We ran DFT (r2SCAN) on LuRb₂SbTe₄ (space group P2/m) and found that its enthalpy of formation is -1.09 eV atom⁻¹.
When LuAl2Si2 (space group P-3m1) (+1.6% biaxial strain in the (0001) plane, other dimensions held) is calculated with DFT (r2SCAN), the average DOS within approximately ±0.2 eV of the Fermi level is 0.274 states/eV per atom, the strain energy is 6.137 meV per atom and the avg. in-plane stress (+ = tension) is 3.066 GPa.
We ran MS-B86bl on AuHfPtRh (space group Pmmm) and found that its average DOS within approximately ±0.2 eV of the Fermi level is 0.078 states/eV per atom.
We ran DFT (r2SCAN) on BN₂Sc (space group P2/m) and found that its average DOS within approximately ±0.4 eV of the Fermi level is 0.109 states/eV per atom.
We ran hybrid DFT (HSE06) on As₂In₅N₂Sb (space group R3m) and found that its computed band gap is 0.00 eV.
We ran DFT (r2SCAN) on sanmartinite (O₄WZn) (uniaxial [001] strain of +2.4%, laterally clamped) and found that its mean NN distance is 1.876 Å, its min. W–1NN distance is 1.792 Å and its maximum first-shell W–neighbour separation r_max is 2.149 Å.
We ran PBEsol+SOC on FeGe2 (space group I4/mcm) (-1.6% uniaxial strain along [001]) and found that its net magnetic moment μ is 0.40 μB/atom.
When Al₂SeSn (space group I4̄2d) (lattice fixed to that of Al₂SnTe) is calculated with hybrid DFT (HSE06), the computed band gap is 0.87 eV.